Computed values

## orthorhombic (Pca2_1) ZrO2(001) ferroelectric capacitor with W(110) electrodes at zero bias, 8 cation planes thick, bcc W strained to fit the film, abrupt single-domain model, polarization counted from cubic fluorite, with 1/2 N added for each outermost cation at its top interface, polarized toward the top interface
LDA on r2SCAN+rVV10 geometries results
remark: not checked against measurements; includes any change in the interface's reconstruction
energy relative to the stoichiometric interface (N2 reference at 0 K, uncorrected): -2.53 eV per N added